a single Ta adatom on Ti(0001) under 1.5% of biaxial compression was studied in DFT (PBEsol) (remark: the program warned about an electronic state; functionals disagree on its spin), where its adatom–Ti bond length (shortest) at the lowest-barrier diffusion transition state equals 2.33 Å, its height above the topmost atom of the clean surface at the saddle point of the lowest-barrier hop equals 1.71 Å and its abs(μ_spin) on the adatom (Hirshfeld, easiest-hop saddle) equals 0.47 μB.